Calculated properties

Within RPBE//rev-vdW-DF2, the reaction Rh(hfac)(CO)2* → Rh(hfac)(CO)* + CO* on Rh(111) precovered with 4.5 C2H5 per nm² (1.57 nm² cell, hfac: hexafluoroacetylacetonate) (remark: the reactant is unbound in this method, so this means little) is found to have a barrier height from the adsorbed reactant to the transition state of 0.27 eV.